DFT results

| compound | symmetry | system | theory | remark | result | measured |
|---|---|---|---|---|---|---|
| NaBa$_{2}$N | R3m, #160 | - | DFT (r2SCAN) | - | density 3.53 g/cm³; energy above competing phases 11 meV/atom; cohesive energy 2.92 eV/atom; states at Fermi level 0.51 per eV per atom | - |
| BaZn2O3 | Cmc21 | - | the RPA on formation and cohesion (on r2SCAN's orbitals) | - | formation energy by the RPA -2.11 eV per atom; cohesive energy by the RPA 4.01 eV per atom | - |
| Cd$_{2}$MnTe$_{3}$(11-20) surface | P3m1, #156 | - | r2SCAN+rVV10 | - | surface energy 0.41 J/m² | - |
| BaHgS$_{2}$ | Pmc2$_{1}$, #26 | - | derived from G0W0@HSE06 | - | widening of HSE06's gap by G0W0 0.45 eV | - |
| Ag2HgGeSe3S | Cm | - | G0W0@r2SCAN (with r2SCAN's spin-orbit coupling added) | - | theoretical least direct gap by G0W0 with spin-orbit coupling 0.73 eV; theoretical excess of the least direct gap over the band gap by G0W0 with spin-orbit coupling 0.00 eV | - |
| B19 MoIr | Pmma, #51 | j: 0.0, double counting: fixed, bands: r2scan, kelvin: 600 | r2SCAN+DMFT at 600 K with J = 0 eV and a fixed double counting, paramagnetic | - | paramagnet's gap by DMFT 0.0 eV; mass enhancement by DMFT 1.06; electronic heat capacity coefficient γ by DMFT, per formula unit 3.2 mJ/(mol K²); paramagnet's largest lasting local moment along one axis by DMFT 0.03 μB; largest instantaneous local moment along one axis by DMFT 1.62 μB | MoIr (Pmma): band gap 0 eV (a metal, no gap) |
| Sr$_{8}$Bi$_{4}$O$_{17}$ | Cm, #8 | - | DFT (r2SCAN) | - | density 6.30 g/cm³; energy above competing phases 62 meV/atom; cohesive energy 4.66 eV/atom | - |
| Rb2P2S6 | Immm | - | DFT (r2SCAN) | - | bulk modulus 11 GPa | - |
| YNiC | P42/mmc | - | the RPA on formation and cohesion (on r2SCAN's orbitals) | - | cohesive energy by the RPA 5.68 eV per atom; formation energy by the RPA -0.47 eV per atom | - |
| spinel cadmium gallium oxide | Fd-3m, #227 | - | DFT (r2SCAN) | - | volume 11.4 Å³ per atom | - |
| CaLa$_{3}$H$_{8}$ | Pm-3m, #221 | - | DFT (r2SCAN) | - | energy of formation -0.71 eV per atom | - |
| NbCrGe | P-62m, #189 | - | DFT (PBEsol) | - | shear modulus 105 GPa; Young's modulus 272 GPa | - |
| β-gallium sesquiselenide(13-3) surface | - | - | DFT (r2SCAN) | - | surface energy 0.46 J/m² | - |
| Ba8P5H | I-4 | (110) surface | r2SCAN+rVV10 | may be polar | surface energy 0.61 J/m² | - |
| CoCrO4 | Cmcm | - | hybrid DFT (HSE06) | - | Young's modulus in HSE06 112 GPa; shear modulus in HSE06 44 GPa; bulk modulus in HSE06 76 GPa; Young's modulus over density 27.8 GPa cm³/g | - |
| Fe$_{14}$GaSi | P4/mmm, #123 | - | DFT (r2SCAN) | - | net moment 2.31 μB per atom | - |
| MnFe$_{4}$ | Fmmm, #69 | - | DFT (r2SCAN) | - | energy of formation 0.09 eV per atom | - |
| ordered GeSe$_{0.5}$S$_{0.5}$ | Pmc2$_{1}$, #26 | - | GLLB-SC | - | theoretical excess of the least direct gap over the band gap in GLLB-SC 0.07 eV | - |
| La$_{2}$Rh$_{2}$Sn | C2/c, #15 | - | DFT (r2SCAN) | - | energy of formation -0.88 eV per atom | - |
| BiAlTeO$_{6}$ | P312, #149 | - | DFT (r2SCAN) | - | bulk modulus 156 GPa | - |
| elpasolite Cs$_{2}$KScCl$_{6}$ | - | - | diffusion Monte Carlo on cohesion (with LDA's fixed nodes, against r2SCAN) | - | correction by diffusion Monte Carlo to the cohesive energy 0.02 eV per atom | - |
| Ag$_{2}$CdGeSe$_{4}$ | Pc, #7 | - | hybrid DFT (HSE06) | - | theoretical least direct gap 1.27 eV; density 5.56 g/cm³; energy above competing phases -17 meV/atom | - |
| Mn$_{2}$V$_{3}$O$_{8}$ | P6$_{3}$, #173 | - | r2SCAN+U | - | theoretical least direct gap 0.73 eV | - |
| LiTl2GaF6 | Fm-3m | - | DFT (r2SCAN) | - | density 7.20 g/cm³; energy above competing phases 10 meV/atom; cohesive energy 4.00 eV/atom | - |